{"compound": "CHNH2 adsorbed on Al/Ru-terminated RuAl(110)", "method": "rev-vdW-DF2", "shortest bond from adsorbate C to surface Ru [Å]": 2.06, "shortest bond from adsorbate C to surface Al [Å]": 2.42, "shortest bond from adsorbate N to surface Al [Å]": 2.03, "C-H bond length within the adsorbate [Å]": 1.11, "C-N bond length within the adsorbate [Å]": 1.51, "N-H bond length within the adsorbate [Å]": 1.03}